First-principles data

## ZrO2(101) (tetragonal zirconia structure) covered by Ta(110)
r2SCAN+rVV10 results
vertical distance across the interface: 1.30 angstrom

## WB(112) (α-MoB type) covered by Cr(110)
r2SCAN+rVV10 results
vertical distance across the interface: 1.60 angstrom

## Al(111) on Ta2O5(100) (B-type pentoxide structure)
r2SCAN+rVV10 results
vertical distance across the interface: 2.01 angstrom

## TiAl-terminated Ti3AlC(001) (antiperovskite type) covered by Zn(0001)
r2SCAN+rVV10 results
vertical distance across the interface: 2.03 angstrom

## Si-terminated La2SiO5(010) (X1 oxyorthosilicate type) covered by In(101)
r2SCAN+rVV10 results
vertical distance across the interface: 2.19 angstrom

## MgGa2O4(001) (spinel type) covered by NiAl(110)
r2SCAN+rVV10 results
vertical distance across the interface: 2.13 angstrom

## BaWO4(001) (scheelite type) covered by Ta(110)
r2SCAN+rVV10 results
vertical distance across the interface: 1.59 angstrom

## TaN(001) (rock salt structure) covered by Ti(0001)
r2SCAN+rVV10 results
vertical distance across the interface: 1.29 angstrom

## LiCl(110) (rock salt type) covered by Al(111)
r2SCAN+rVV10 results
vertical distance across the interface: 2.93 angstrom

## Ga2O3(010) (β-gallia structure) covered by Ni(001)
r2SCAN+rVV10 results
vertical distance across the interface: 1.64 angstrom

## BP(110) (zinc blende type) covered by Ag(001)
r2SCAN+rVV10 results
vertical distance across the interface: 2.07 angstrom

## Y2Si2O7(110) (thortveitite type) covered by Mo(110)
r2SCAN+rVV10 results
vertical distance across the interface: 1.99 angstrom

## Ti(0001) on YF3(001) (β-YF3 structure)
r2SCAN+rVV10 results
vertical distance across the interface: 1.70 angstrom

## AlN(11−20) (wurtzite type) covered by Rh(111)
r2SCAN+rVV10 results
vertical distance across the interface: 1.98 angstrom

## TiSi(001) (FeB type) covered by Al(001)
r2SCAN+rVV10 results
vertical distance across the interface: 1.72 angstrom

## PbO(001) (litharge type) covered by Pt(001)
r2SCAN+rVV10 results
vertical distance across the interface: 2.15 angstrom

## Al2O3(11−20) (corundum structure) covered by Cu(111)
r2SCAN+rVV10 results
vertical distance across the interface: 1.79 angstrom

## MoN(10−10) (δ-MoN type) covered by Y(0001)
r2SCAN+rVV10 results
vertical distance across the interface: 1.60 angstrom

## Sc(0001) on TiSi2(001) (C49 structure)
r2SCAN+rVV10 results
vertical distance across the interface: 1.91 angstrom

## GaN(11−20) (wurtzite type) covered by Nb(110)
r2SCAN+rVV10 results
vertical distance across the interface: 1.69 angstrom

## Li2CO3(001) (zabuyelite type) covered by Au(001)
r2SCAN+rVV10 results
vertical distance across the interface: 2.72 angstrom

## ZrO2(001) (tetragonal zirconia structure) covered by Ag(111)
r2SCAN+rVV10 results
vertical distance across the interface: 2.36 angstrom

## TiO2(110) (rutile structure) covered by Cd(0001)
r2SCAN+rVV10 results
vertical distance across the interface: 2.28 angstrom

## Ir(001) on Nb2O5(111) (B-type pentoxide structure)
r2SCAN+rVV10 results
vertical distance across the interface: 1.82 angstrom